DFT results

Compound, Symmetry, Theory, Remark, Mixing enthalpy with respect to I4/mcm SrTiO₃ and I4/mcm BaTiO₃ [meV/atom]
cubic BST50 (BaSrTi₂O₆), Fm3̄m, LDA, doubtful: the cell and its end members may not have kept one structure, 7.326